unmodified copper (100), ordered monolayer of the phosphonic acid C4H11O3P (R-PO(OH)2 → RPO3* + H2, R = butyl), 2-molecule cell, 4.51 molecules/nm² by r²SCAN+rVV10 on rev-vdW-DF2 geometries (remark: this kind of calculation missed its lab check; such changes were mostly too negative) → change in work function on coating 0.06 eV
bare α-Al2O3(0001), ordered monolayer of the thiol C2H6S (R-SH → RS* + H*, R = ethyl, H* on a surface anion), 5.11 molecules per nm², 1 per cell by rev-vdW-DF2 (remark: this kind of calculation missed its lab check; such changes were mostly too negative) → change in work function on coating (the step in the vacuum level, with no band bending) 0.51 eV